Calculated properties

- tetragonal Co3Ni3Pt2 (P-4m2, no. 115): PBE calculated bandgap 0.0 eV
- orthorhombic Al2BrClSe2 (Pmm2, no. 25): PBE0 calculated bandgap 2.7 eV
- Ti3VC2N2 (Cm): GFN1-xTB (tight binding) lowest zone-center optical phonon frequency (negative if imaginary) 188.2 1/cm
- GaNi2Al (Fm-3m): PET-OMat-S (machine-learned potential) enthalpy of formation -0.5 eV/atom
- Al3As2Sb (P3m1): MACE-MPA-0 (machine-learned potential) bulk modulus 67 GPa
- monoclinic Ge3Mo2Si5W2 (Pm, no. 6), +3% strain applied along the [010] axis: MACE-MPA-0 (machine-learned potential) volume 15 A^3/atom
- NiCuAl2 (Cm): SevenNet-0 (machine-learned potential) volume 13 A^3/atom
- CdZnSn4O10 (Amm2), -2% biaxial strain in the (010) plane: r2SCAN calculated lowest direct bandgap 1.503 eV
- CsCNS (Pnma), +1% biaxial strain in the (001) plane: PBE+D3(BJ) average electron effective mass 0.88 m_e
- rhombohedral Fe2Mn3NaO8 (R3m, no. 160): PBE+U magnetic moment per atom 0.9 μB/atom
- fcc Cd: PBEsol ρ 9.004 g/cm^3, average nearest-neighbor distance 3.084 Å, cell parameter a 4.361 Å, mean Cd-site bond distance (CN = 12) 3.084 Å; vs experiment: Cd (P63/mmc): density = 8.7 g/cm³ (given as specific gravity)
- orthorhombic Si11Sn (C222, no. 21): GFN1-xTB (tight binding) D(E) averaged from about 0.4 eV below to about 0.4 eV above EF 0.506 states/eV per atom